First-principles data

gas-phase abstraction NbH3Cp2 + OH → NbH2Cp2 + H2O
functional: ωB97X-D3(BJ)
length of the new oxygen–hydrogen bond in the second reaction product: 0.96 angstrom
BO_Mayer(O–H) of the new bond in product 2: 1.00
partial atomic charge of oxygen in the second product (Hirshfeld method): -0.33 e

the transition state of the gas-phase oxidative addition Ru(Me-amd)2(CO) + H2O → RuH(Me-amd)2(OH)(CO), singlet path; Me-amd: N,N'-dimethylacetamidinate
functional: ωB97X-D3(BJ)
O-H distance (breaking bond): 1.67 angstrom
Mayer bond index of the breaking O···H bond: 0.16
d(Ru–O) of the forming bond: 2.11 angstrom
Mayer bond order (MBO) of the Ru–O bond being formed: 0.70
d(Ru–H) of the forming bond: 1.54 angstrom
Mayer bond order (MBO) of the Ru–H bond being formed: 0.76

the gas-phase oxidative addition NiCl2 + H2O → NiH(OH)Cl2
functional: ωB97X-D3(BJ)
remark: spin-contaminated; a species has a lower, rearranged form
distance in the product between the formerly bonded O and H atoms: 2.14 angstrom
Mayer's bond order for the ruptured oxygen-hydrogen bond in the reaction product: 0.14
length of the new nickel–oxygen bond in the reaction product: 1.72 angstrom
BO_Mayer(Ni–O) of the new bond in the product: 1.05
length of the new nickel–hydrogen bond in the reaction product: 1.40 angstrom
BO_Mayer(Ni–H) of the new bond in the product: 0.84

the transition state of the gas-phase oxidative addition IrH(CO)3 + H2O → IrH2(OH)(CO)3, singlet path
functional: ωB97X-D3(BJ)
O-H distance (breaking bond): 1.38 angstrom
Mayer bond index of the breaking O···H bond: 0.37
d(Ir–O) of the forming bond: 2.16 angstrom
Mayer bond order (MBO) of the Ir–O bond being formed: 0.47
d(Ir–H) of the forming bond: 1.67 angstrom
Mayer bond order (MBO) of the Ir–H bond being formed: 0.54

gas-phase reaction of Ru(CO)3 with H2O giving the oxidative-addition product RuH(OH)(CO)3
functional: ωB97X-D3(BJ)
distance in the product between the formerly bonded O and H atoms: 2.99 angstrom
Mayer's bond order for the ruptured oxygen-hydrogen bond in the reaction product: 0.00
length of the new ruthenium–oxygen bond in the reaction product: 1.96 angstrom
BO_Mayer(Ru–O) of the new bond in the product: 0.84
length of the new ruthenium–hydrogen bond in the reaction product: 1.55 angstrom
BO_Mayer(Ru–H) of the new bond in the product: 0.92

transition state of the gas-phase oxidative addition Ir(EtCp) + H2O → IrH(EtCp)(OH), on the singlet potential energy surface
functional: ωB97X-D3(BJ)
O-H distance (breaking bond): 1.18 angstrom
Mayer bond index of the breaking O···H bond: 0.50
d(Ir–O) of the forming bond: 2.09 angstrom
Mayer bond order (MBO) of the Ir–O bond being formed: 0.47
d(Ir–H) of the forming bond: 1.75 angstrom
Mayer bond order (MBO) of the Ir–H bond being formed: 0.52

the transition state of the gas-phase oxidative addition Rh(MeCp) + H2O → RhH(MeCp)(OH), triplet path
functional: ωB97X-D3(BJ)
O-H distance (breaking bond): 1.48 angstrom
Mayer bond index of the breaking O···H bond: 0.33
d(Rh–O) of the forming bond: 2.04 angstrom
Mayer bond order (MBO) of the Rh–O bond being formed: 0.60
d(Rh–H) of the forming bond: 1.58 angstrom
Mayer bond order (MBO) of the Rh–H bond being formed: 0.63

the transition state of the gas-phase oxidative addition RhCl(CO)2 + CH3OH → RhH(CH3O)Cl(CO)2, singlet path
functional: ωB97X-D3(BJ)
O-H distance (breaking bond): 1.63 angstrom
Mayer bond index of the breaking O···H bond: 0.24
d(Rh–O) of the forming bond: 2.00 angstrom
Mayer bond order (MBO) of the Rh–O bond being formed: 0.57
d(Rh–H) of the forming bond: 1.54 angstrom
Mayer bond order (MBO) of the Rh–H bond being formed: 0.73

reactant-side complex (gas-phase oxidative addition, PtCl2(CO)2 + CH3OH → PtH(CH3O)Cl2(CO)2), multiplicity: singlet
functional: ωB97X-D3(BJ)
d(O–H) for the bond broken by the reaction: 0.97 angstrom
Mayer bond order of the O–H bond broken in the reaction: 0.95
r(Pt–O) for the bond made in the reaction: 3.27 angstrom
Mayer bond order of the Pt–O bond formed in the reaction: 0.05
r(Pt–H) for the bond made in the reaction: 3.13 angstrom
Mayer bond order of the Pt–H bond formed in the reaction: 0.00

the gas-phase abstraction Ni(tmeda)Cl2 + OH → Ni(CH3N(CH3)CH2CHN(CH3)CH3)Cl2 + H2O, tmeda: tetramethylethylenediamine
functional: ωB97X-D3(BJ)
length of the new oxygen–hydrogen bond in the second reaction product: 0.96 angstrom
BO_Mayer(O–H) of the new bond in product 2: 1.00
partial atomic charge of oxygen in the second product (Hirshfeld method): -0.33 e

gas-phase reaction of RhCl(CO)2 with CH3OH giving the oxidative-addition product RhH(CH3O)Cl(CO)2
functional: ωB97X-D3(BJ)
distance in the product between the formerly bonded O and H atoms: 2.71 angstrom
Mayer's bond order for the ruptured oxygen-hydrogen bond in the reaction product: 0.03
length of the new rhodium–oxygen bond in the reaction product: 1.93 angstrom
BO_Mayer(Rh–O) of the new bond in the product: 0.75
length of the new rhodium–hydrogen bond in the reaction product: 1.50 angstrom
BO_Mayer(Rh–H) of the new bond in the product: 0.93

reactant-side complex (gas-phase oxidative addition, Mo(CO)5 + H2O → MoH(OH)(CO)5), multiplicity: singlet
functional: ωB97X-D3(BJ)
d(O–H) for the bond broken by the reaction: 0.97 angstrom
Mayer bond order of the O–H bond broken in the reaction: 0.97
r(Mo–O) for the bond made in the reaction: 2.36 angstrom
Mayer bond order of the Mo–O bond formed in the reaction: 0.25
r(Mo–H) for the bond made in the reaction: 2.88 angstrom
Mayer bond order of the Mo–H bond formed in the reaction: 0.00

transition state of the gas-phase oxidative addition Ru(dmbd)(CO)2 + CH3OH → RuH(CH3O)(dmbd)(CO)2, singlet path; dmbd: 2,3-dimethylbutadiene
functional: ωB97X-D3(BJ)
O-H distance (breaking bond): 1.55 angstrom
Mayer bond index of the breaking O···H bond: 0.21
d(Ru–O) of the forming bond: 2.12 angstrom
Mayer bond order (MBO) of the Ru–O bond being formed: 0.56
d(Ru–H) of the forming bond: 1.59 angstrom
Mayer bond order (MBO) of the Ru–H bond being formed: 0.63

the gas-phase oxidative addition Ni(CO)3 + CH3OH → NiH(CH3O)(CO)3
functional: ωB97X-D3(BJ)
remark: the path may end in a higher isomer of the product
distance in the product between the formerly bonded O and H atoms: 3.33 angstrom
Mayer's bond order for the ruptured oxygen-hydrogen bond in the reaction product: 0.06
length of the new nickel–oxygen bond in the reaction product: 1.87 angstrom
BO_Mayer(Ni–O) of the new bond in the product: 0.77
length of the new nickel–hydrogen bond in the reaction product: 1.46 angstrom
BO_Mayer(Ni–H) of the new bond in the product: 0.79